silicon on the indium site near the interface of a-HfO2 on a-In2O3, 3.1 Å into the amorphous In2O3 from interface 1 by TASK (remark: one site in one model; shallow levels aren't counted; includes a wider rearrangement of the stack) -> thermodynamically stable charge state with EF at the valence band maximum of amorphous In2O3 3 e, most stable charge state when EF lies at the CBM of a-In2O3 1 e